First-principles data

Within r2SCAN+U, O3-NaCrO2(10-14) (outermost layer O, subsurface NaCr) is found to have an E − E_VBM of occupied surface states of 0.23 eV, an E_CBM − ESS (lowest unoccupied surface state) of 0.69 eV and a scalar surface stress ½ Tr f (positive if tensile) of 1.6 N/m. Within r²SCAN, ScGe2TaO8(1 0 0) in I-4m2, no. 119 (outermost layer O, subsurface O and ScGe2TaO4, from the bulk band edges) is found to have an electron affinity of 3.7 eV. A statistically disordered mixed crystal of GdV0.625Ti0.375O3 in Pnma, no. 62 was studied in HSE06, where its theoretical energy band gap equals 1.0 eV. Within r²SCAN, the (100) surface of Ti7MoN8 in Fm-3m (ending in Ti4N4 over Ti3MoN4) is found to have an electron work function of 2.9 eV. FeIn(BO3)2(10-14) in R-3, no. 148 (outermost layer O, subsurface O and FeInB2O2, from the bulk band edges) was studied in HSE06, where its IP equals 8.4 eV. ZnSO4(1 1 0) in Cmcm, no. 63 (outermost layer a half-occupied layer of Zn, subsurface O) was studied in r²SCAN, where its E − E_VBM of occupied surface states equals 0.15 eV and its scalar surface stress ½ Tr f (positive if tensile) equals -1.5 N/m. FeTi2O2(PO4)2(1 0 0) in P21/c, no. 14 (outermost layer a half-occupied layer of Fe, subsurface O, from the bulk band edges) was studied in r2SCAN+U, where its electron affinity equals 4.6 eV. Within r2SCAN with HSE06 band edges, interstitial Pt in wurtzite AlN in P63mc (remark: further charges may be stable) is found to have a luminescence band width at 300 K for capture of an electron by the defect with charge +1 of 0.59 eV. Interstitial O in Ca4Si2O7F2 in P21/c (in the growth that favours it most) was studied in r2SCAN with HSE06 band edges, where its defect formation energy at mid-gap equals 1.47 eV. Within HSE06, α-PbO2-type MgF2(0 1 0) (outermost layer 2 F, subsurface Mg, from the bulk band edges) is found to have an IP of 10.5 eV. The (100) surface of NaCdSb in Pnma (ending in Na over Cd, from the bulk band edges) was studied in HSE06, where its IP equals 3.2 eV. Within r²SCAN, the (101) surface of YMn2Si2 in I4/mmm (ending in half a plane of Y over Mn) is found to have an outward relaxation of surface Y atoms relative to the slab center of -0.18 Å. Within r²SCAN, the (103) surface of LuCo2Ge2 in I4/mmm (ending in Co over Ge) is found to have a scalar surface stress ½ Tr f (positive if tensile) of 0.3 N/m. Within r²SCAN, the dilute limit of Te doping in C54-TiSi2 (remark: it replaces Si) is found to have an enthalpy of dissolution per solute atom at saturation of 1.69 eV and a ΔV of 9.9 Å³ per solute atom. Within r2SCAN with HSE06 band edges, a Hf self-interstitial in Hf3SiO8 in I-42m, no. 121 (remark: further charges may be stable) is found to have an unpaired electron count at charge +4 of 0.00, an unpaired electron count at charge +2 of 0.00, an unpaired electron count at charge +1 of 1 and an unpaired electron count at charge 0 of 0.00. A F atom occupying a S lattice site in Cs3Tb2DyS6 in C2/m, no. 12 (site 4i at 0.23 0 0.68, in the growth that favours it most) was studied in r2SCAN+rVV10 with HSE06 band edges, where its defect formation energy at mid-gap equals -0.45 eV.